Q: What does r2SCAN give for CCa2GaNi2 (#71)?
A: The ρλ along the worst axis is 57.4 ×10⁻¹⁶ Ω m².

Task: estimate the r2SCAN result for Ba3Bi2O9Zn (#164).
Answer: ρλ along the worst axis 205 ×10⁻¹⁶ Ω m²

Q: What does r2SCAN give for SrMg3Zn (P21/m)?
A: The ρλ along the worst axis is 22.5 ×10⁻¹⁶ Ω m².

Q: What does r2SCAN give for Al2C2Hf3Ta (#156)?
A: The ρλ along the worst axis is 25.3 ×10⁻¹⁶ Ω m².